bare RuAl(110), surface Ru atom (bonded to 6 Al and 4 Ru, and to N of the adsorbate; 0.3 Å above the adsorbate-free surface's top heavy atom) beside intact adsorbed NO, coverage 1.00 per nm²; r2SCAN on r2SCAN+rVV10 geometries (remark: at best metastable, as a reacted form is lower); ground-state QTAIM charge of Ru -1.12 e; QTAIM charge of Ru in the presence of the core hole, including the hole's charge -1.10 e